Calculated properties

Ti4Al3Ru [Im-3m]; PET-OMat-S (machine-learned potential); formation energy -0.38 eV/atom
TaGaB4 [Pmmm]; r2SCAN+SOC (remark: doubtful: it includes the strain energy of another functional's geometry); formation energy 0.01 eV/atom